We ran optB88-vdW//r²SCAN+rVV10 on the reaction CH3S* + H2O → MeSH + OH* at a full inhibitor layer of methanethiol (bound by MeSH → CH3S* + ½ H2; 8.1 per nm²) on bare (110) face of tungsten (1.48 nm² surface unit cell) (remark: r2SCAN+rVV10 missed its lab check on layers' densities and losses; other bonds change too; the gaseous product is hardly bound there) and found that its reaction energy from the separated reactants to the adsorbed products is 1.12 eV.
When the reaction Ru(tmm)(CO)3 → C7H5O3Ru* + H* (by C-H scission, and then H2O leaves to the gas; Ru(tmm)(CO)3 = tricarbonyl(trimethylenemethane)ruthenium) at a full inhibitor layer of (dimethylamino)trimethylsilane (bound by SiMe3(NMe2) + H* → SiC3H9* + C2H7N; 2.8 per nm²) on wurtzite CoO(0001) with 5.7 bridging OH per nm² (a model of cobalt's native oxide) (1.40 nm² cell) is calculated with rev-vdW-DF2//r²SCAN+rVV10 (remark: not checked against measurements; this method nearly closes the oxide's gap), the reaction energy from the separated reactants to the adsorbed products is 2.41 eV and the ΔE, separated reactants → separated products is 3.52 eV.
We ran ωB97M-V//r²SCAN+rVV10 on the reaction Ru(C6H6)(chd·H)* + H2 → Ru(chd·H)(H2)* + C6H6 (with the co-reactant's H-H bond parted) on Si(100)-(2×1), with one H on each dimer atom, carrying the product of Si-H* + Ru(C6H6)(chd) → Si-Ru(C6H6)(chd·H)* (1.18 nm² surface unit cell) (remark: not checked against measurements) and found that its ΔE, separated reactants → separated products is 0.08 eV.
We ran optB88-vdW//r²SCAN+rVV10 on the reaction O-[C3H9Si]* + Hf(NMe2)4 → O-Hf(NMe2)3* + [C3H9Si]NMe2 (Hf(NMe2)4 = tetrakis(dimethylamido)hafnium) at a full inhibitor layer of (dimethylamino)trimethylsilane (bound by SiMe3(NMe2) + H* → SiC3H9* + C2H7N; 2.5 per nm²) on a-Si$_2$N$_2$O surface with 1.7 NH$_2$ nm⁻², 3.4 OH nm⁻² and 3.4 NH nm⁻² (1.18 nm² surface unit cell) (remark: not checked against measurements; its edge-sharing tetrahedra may be unusually reactive; one patch of a glass that a learned potential made; the slab has a lower form) and found that its reaction energy from the separated reactants to the adsorbed products is 1.21 eV and its ΔE, separated reactants → separated products is -0.31 eV.